Crystal; Space group; Case; Theory; Remark; Average electron effective mass [m0]
Pb3GeS2SeTe; I4mm; -; PBEsol; doubtful: the gap is so narrow that the bands may be inverted; 0.26
ordered Ga0.2Al0.8P0.4As0.6; R3m; -; TPSS; -; 0.33
C7BrF4N; Pna21; 1 GPa; LDA; -; 2.45
SrTiV2O8; P-3m1; +3.6% biaxial strain parallel to (11-20), zero out-of-plane strain; r²SCAN; -; 1.13
Na2Ta2Se3S; P3m1; -; GLLB-SC; -; 0.55
HfZrMo4O16; C2; -1% biaxial strain in the (001) plane; r²SCAN; -; 1.61
KAlTe2; P42/m; ε_biax = -3% in the (001) plane; PBEsol; -; 0.67
CdScSbS; R3m; -; PBEsol; doubtful: the gap is so narrow that the bands may be inverted; 0.21
carbon tetrabromide; C2/c; 8 GPa; revTPSS; -; 1.31
ordered Hf0.25Zr0.75O2; P1; +1.5% biaxial strain parallel to (001), zero out-of-plane strain; r²SCAN+rVV10; doubtful; 1.94
PbHg2BeTe4; R3m; -; r²SCAN; -; 0.41
PdPbCl6; R-3m; -; r²SCAN+rVV10; -; 0.30
Ga2SiO5; Pnma; 6 GPa; r²SCAN; -; 0.37
B3Sb2As; P3m1; -; HSE06; -; 0.29
silver cyanide; R3m; ε_biax = +0.5% in the (11-20) plane; HSE06+D3; -; 0.67
beta-CuCNS; R3m; +1.6% axial strain along [11-20] at fixed cross-section; GLLB-SC; -; 0.54
Na2ZnSiSe4; I-4; -; r²SCAN; -; 0.25
Ca4HgTe4S; Immm; -; PBEsol; doubtful: the gap is so narrow that the bands may be inverted; 0.80
LaAuO2; Pnnm; ε_biax = +1% in the (010) plane; r²SCAN; -; 0.44
Pb3S2Br2; C2/m; -; r²SCAN; -; 0.34
tetragonal scheelite BiVO4; I41/a; +1.6% biaxial strain in the (001) plane; TASK; -; 1.25
Mg3Zn3Se5Te; P3m1; -; HSE06; -; 0.17
ordered Mg0.8Zn0.2Se0.2Te0.8; Cm; +2.25% biaxial strain parallel to (001), zero out-of-plane strain; PBEsol; -; 0.15
Sr2SnBr8; C2/m; -; HSE06; -; 0.54